Simulation summary

With HSE03, we obtain for Cu5Sn(100) surface (Cmmm) (5.7 Å film) (remark: doubtful: it includes the strain energy of another functional's geometry) an E_surf of 1.15 J m⁻².
With r²SCAN, we obtain for B_C (site 2 of 2) in CsCaCO3F (P-62m) (1 in 6) a cell spin magnetic moment of 0.928 μ_B and a maximum spin magnetic moment on a single atom of 0.205 μ_B.
With MS0, we obtain for ordered Mg0.4Zn0.6S0.2Te0.8(11-20) surface (R3m) (6.4 Å film) a valence band maximum below the vacuum level of 5.47 eV.
With r²SCAN, we obtain for KMgSbBr2Cl4 (C2) a volume of 31.2 A^3/atom.